Calculated properties

[DFT-LDA] SbB3N4 (Imm2): D(E) averaged from about 0.2 eV below to about 0.2 eV above EF = 0.203 states/eV per atom
[DFT (PBEsol)] CuIn2SnO6 (P-6m2), +0.5% biaxial strain in the (0001) plane: D(E) averaged from about 0.2 eV below to about 0.2 eV above EF = 0.244 states/eV per atom, spin polarization near the Fermi level = 64.04 %, largest atomic spin magnetic moment = 0.532 μB, elastic strain energy = 0.365 meV/atom, ⟨σ∥⟩ (tension positive) = 1.227 GPa